Calculated properties

| compound | symmetry | system | functional | result | experiment |
|---|---|---|---|---|---|
| hexagonal-diamond germanium | P63/mmc | - | optB86b-vdW | bulk modulus K 61 GPa | Ge (diamond, Fd-3m): bulk modulus 75 GPa (single crystal, adiabatic) |
| Fe2CoMn2 | I4mm | - | GGA-PBEsol | ρ 8.537 g/cm^3; mean nearest-neighbour distance 2.399 Å; a 2.772 Å; unit-cell parameter c 14.21 Å; average distance from the Mn site to its 10 nearest neighbors 2.495 Å | - |
| 4H-carborundum | - | initial structure: P63mc | GGA-PBEsol | structural energy difference relative to the C2 form -666.2 meV/atom | - |
| monoclinic Sb4S4BrI3 | Pm | - | PET-OMat-S+D3(BJ) (machine-learned potential) | arithmetic mean of the Voigt and Reuss shear moduli 12.26 GPa; polycrystalline Young's modulus (Hill) 30.97 GPa; ν_VRH 0.263 | - |